According to HSE, Nb5Si3 (space group Fmmm) has a D(E) averaged from about 0.4 eV below to about 0.4 eV above EF of 0.322 states/eV per atom.